Calculated properties

Calculations on an O atom (neighbours Zn at 1.95 Å (which has 4 O), In at 2.10 Å (5 O), In at 2.20 Å (5 O), In at 2.37 Å (6 O); 1.8 Å from the defect) at an O vacancy (charge +2; the missing O was bonded to 2 In and 2 Zn; nearest metals Zn at 1.8 Å, Zn at 2.0 Å, In at 2.4 Å, In at 2.4 Å and Ga at 3.1 Å) in amorphous In-Ga-Zn-O (In:Ga:Zn = 5:1:3) with DFT-r2SCAN (remark: not checked against measurements; a learned potential made the glass; includes a lasting rearrangement of the glass; without the cell's charged background, about 0.2 eV higher per unit of positive charge; with the core hole its sign may differ) yield an initial-state O 1s binding-energy shift (relative to its element's mean in the defect-free film) of 0.34 eV and an initial-state O 1s binding-energy shift (relative to the same atom without the defect) of 0.82 eV. With HSE06 on r2SCAN geometries, we obtain for interstitial In in amorphous Zr2Al2O7 (E_F at midgap) (remark: not checked against measurements; a learned potential made the glass) a most stable charge state of 3 e. Calculations on an extra Mo atom in ordinary-density amorphous SiO2 built by bond switching (E_F at midgap) with DFT-r2SCAN (remark: not checked against measurements; the glass is a bond-switching model) yield a most stable charge state of 1 e. With transition-state theory on PBEsol with r2SCAN+rVV10's prefactor, we obtain for one In adatom at the triangular-microfaceted B step of the Al(111) surface (remark: the same calculation in r2SCAN+rVV10 missed its lab check on barriers; only a scale, as the barrier is under 3 kT) a rate per path of hopping on the terrace (25 °C) of 2.2e+11 s⁻¹, a rate per path of hopping on the terrace (100 °C) of 3e+11 s⁻¹, a rate per path of hopping on the terrace (250 °C) of 4.4e+11 s⁻¹ and a rate per path of hopping on the terrace (400 °C) of 5.3e+11 s⁻¹. Calculations on an N atom (bonded to 2 C and Hf, and to Rh of the surface; one of 2 alike) of intact adsorbed HfCp(NMe2)3 on bare Rh(111) (coverage 1.01 per nm²) with RPBE ΔSCF on r2SCAN+rVV10 geometries (remark: not checked against measurements; partly dissociated, with a bond stretched by over 18%) yield a core-level N 1s binding-energy shift (relative to N bonded to 2 C and Hf in gaseous HfCp(NMe2)3, a mean over 3 such atoms, after adding the adsorbate-free surface's work function) of 0.79 eV. With HSE06 ΔSCF on r2SCAN+rVV10 geometries, we obtain for a surface O atom (bonded to H and Al, and to Hf of the adsorbate; donating an H bond to O; 0.1 Å above the adsorbate-free surface's top heavy atom) beside reacted Hf(NMe2)4 (turned into C8H26HfN4 (with H2 from the slab, on O)) on AlN(0001) with 0.75 ML OH and 0.25 ML H2O together capping every top Al atom (adsorbed at a surface density of 1.00 × 10¹⁴ per cm²) (remark: its lab check passed, but had no case like this; the slab has an unscreened polarization field; the surface is metastable, as it has a lower form; the slab's own field lowers the top's lines by roughly 0.55 eV against the substrate's; other products may be lower) a core-level O 1s binding energy (from the vacuum level of the adsorbate-free surface, calibrated to one measured line) of 537.03 eV. Calculations on a magnesium-for-germanium substitution in alpha-quartz germania (spin-polarized, total moment 0 μB at charge state 0 and 1 μB at charge state -1, not the lowest-energy structure but a metastable one at charge state -1) with DD-r2SCAN + one-dimensional multiphonon theory with HSE06 coupling (remark: it has rearranged away from the named sites; one vibration describes it poorly; from an extrapolated curve; such values missed their lab check badly, and real capture can be far faster) yield a direct multiphonon capture cross-section at 300 K (electron capture at charge 0) of 7.4e-18 cm². Calculations on the reaction [Fe(C2H4NO2)(H2O)4]⁺ + C2H4NO2⁻ ⇌ [Fe(C2H4NO2)2(H2O)2] + 2 H2O in aqueous solution (ligand, in any protonation state: glycinate) with ωB97M-V/SMD//B3LYP-D4 with 12 explicit outer waters (remark: this method missed its lab check; the method's mean absolute error on like measurements is 2.5 log units; a structure keeps a stray imaginary mode) yield a log10 of the binding constant at 25 °C of 7.7 and a standard Gibbs energy of reaction at 25 °C of -43.9 kJ/mol.